First-principles data

With harmonic transition-state theory on RPBE//rev-vdW-DF2, we obtain for the reaction AlH3(N(CH3)3)* → AlH3* + N(CH3)3* on Al-terminated Al3Ti(110) precovered with 7.1 CH3 per nm² (lateral cell area: 1.4 nm²) (remark: the layer has a lower arrangement that the search missed; the search may have missed a lower arrangement of the layer; the layer is metastable; may be too fast, as any rise to the separated fragments isn't counted) a log10 of the reaction probability per collision from the gas (300 °C, if the layer doesn't block it) of -13.4.
Calculations on the SiH$_{2}$CH$_{3}$ adsorbate on the NiSi(111) slab with mixed Ni–Si termination and a pre-existing adlayer of 2.6 PF$_{3}$ units per nm² (lateral cell area: 1.16 nm²) with rev-vdW-DF2 (remark: the layer rearranges into a higher form than its reference, and a lower one may exist) yield a net Bader charge on the adsorbate of 0.19 e, a work function change on adsorption of -0.19 eV and a highest harmonic wavenumber of the adsorbate of 3042 cm-1.
With RPBE//rev-vdW-DF2, we obtain for the reaction Al(C$_{2}$H$_{5}$)$_{3}$Cl* + Cu* → Al(C$_{2}$H$_{5}$)$_{2}$Cl* + Cu(C$_{2}$H$_{5}$)* on Al/Cu-terminated η2-CuAl(001) (axes b < c < a) (remark: the saddle is only one stage's, and another may be higher; DFT didn't follow the whole path) an activation barrier from the separately adsorbed reactants of 0.54 eV.
With r2SCAN ΔSCF on r2SCAN+rVV10 geometries, we obtain for an N atom (in C6H18N3O3Zr; bonded to 2 C and Zr; one of 3 alike) of the adsorbed product of the step O-Zr(NMe2)3* + O3 → O-Zr(NMe2)2(NMeCH2-OOOH)* (earlier: Zr(NMe2)4 binds at O-H and loses NMe2 as HNMe2) on (101) face of alpha-cristobalite SiO$_{2}$ carrying 4.9 hydroxyls per square nanometre as single silanols (at a coverage of 0.61/nm²) (remark: its lab check passed, but had no case like this; the product may have lower forms) a core-level N 1s binding energy (from the vacuum level of the adsorbate-free surface, calibrated to one measured line) of 403.34 eV.
Calculations on a pair made of Ca on the Y site and H at an interstitial site in cubic yttrium oxide (space group Ia$\bar{3}$) (charge -1, spin 1/2, on the Y site with 6 O at a mean 2.28 Å, about C1 symmetry, nucleus: O with 1 H at 2.09 Å, 3 Y at 2.24 to 2.32 Å and 1 Ca at 2.38 Å, 2.09 Å from the atom with the most spin) with PBEsol on HSE06 geometries (remark: this charge is never the stable one) yield an isotropic ¹⁷O hyperfine coupling a of -34.9 MHz, an axial ¹⁷O hyperfine coupling b (A∥ = a + 2b) of -29.9 MHz, a quadrupole coupling eQVzz/h of ¹⁷O of -2.84 MHz and a net spin on the atom (in its Voronoi cell) of 0.194 electrons.
With DD-PBE0, we obtain for a molecule of O$_{2}$ occupying an interstice of a low-density amorphous InGaZnO$_{4}$ network (mass density 4.75 g/cm³) (adjacent to a void, where the 0 charge state is a spin-triplet O$_{2}$ molecule with one O coordinated to Zn at 2.42 Å and the other to no cation) (remark: a learned potential made the glass; not checked against measurements, and a related check on crystals missed; one site in one model) a transition level below conduction band (0/-2) of 0.94 eV, a transition level below conduction band (0/-1) of 1.06 eV and a transition level below conduction band (-1/-2) of 0.82 eV.
Calculations on a near-interfacial B atom occupying one C site in a stack of SiO$_{2}$ on the polar planes of 4H-SiC (1.3 Å into the 4H-SiC from interface 1, the Si face, (0001), of 4H-SiC against SiO2, at a site bonded to 4 Si, Fermi level at the VBM of 4H-SiC, against α-rhombohedral B and graphite) with HSE (remark: one site in one model; not checked against measurements) yield a formation energy (charge 0) of 2.48 eV and a formation energy (charge -1) of 3.15 eV.
Calculations on vanadium on the In site in bixbyite indium oxide (charge 0, spin 1, on the In site with 6 O at a mean 2.19 Å, about C2 symmetry, nucleus: In with 6 O at 2.12 to 2.25 Å, 3.82 Å from the atom with the most spin, mean of 2 alike) with HSE yield a quadrupole coupling eQVzz/h of ¹¹⁵In of -109 MHz, a field-gradient asymmetry η of 0.79 and a net spin on the atom (in its Voronoi cell) of 0.000 electrons.
Calculations on a pair made of Sn on the Ga site and a vacant N site in hexagonal gallium nitride (global-minimum configuration found for each charge state) with HSE (remark: not checked against measurements) yield a change in formation energy at a hydrostatic volume change of -1.5% (charge 0) of 75 meV, a change in formation energy at a hydrostatic volume change of +1.5% (charge 0) of -84 meV, a change in formation energy at -2% biaxial strain in the (001) plane (charge 0) of 70 meV, a change in formation energy at +2% biaxial strain in the (001) plane (charge 0) of -183 meV, a change in formation energy at -1% strain under uniaxial stress along [100] in the most favourable orientation (charge 0) of -69 meV and a change in formation energy at +1% strain under uniaxial stress along [100] in the most favourable orientation (charge 0) of -74 meV.
With HSE, we obtain for Pt on the Ti site in antiferrodistortive strontium titanate (net spin moment: 0 μB for charge 0, 1 μB for charge -1) (remark: depends on the cell's size; may include a distortion of the host itself; from an extrapolated curve; such values missed their lab check) a relaxation energy (charge -1, from the geometry of charge 0) of 1.33 eV and a Huang Rhys factor (charge -1, from the geometry of charge 0) of 35.
Calculations on IrCp(CO)2 adsorbed on Ir(211) precovered with 1.6 (Cp) per nm² (lateral cell area: 1.82 nm²) with rev-vdW-DF2 (remark: this method missed its lab check on clean surfaces; an adsorbate's ring lies on the surface, and has nearly left its metal; a pose with a barely broken bond is lower; an adsorbed state may be short-lived; it may split as it lands) yield a change in adsorption energy from the clean surface (positive if weaker) of 0.30 eV.
With r2SCAN+rVV10 on r2SCAN geometries, we obtain for cleavage through a sheet of Cu on Ru sites in the (0001) plane of Ru (space group P63/mmc) (7.9 Cu per nm² or 1 per 2 primitive cells of the plane, neutral cell, cut between atomic planes 2.13 Å apart) (remark: the same calculation in r2SCAN missed its lab check; r2SCAN probably overstates the clean faces' magnetism) a change in the relaxed work of separation per Cu atom (its segregation energy from the crystal to the new surface, negative if it embrittles) of -0.80 eV and a relative change in the relaxed work of separation (from the pure crystal's) of -15.5 %.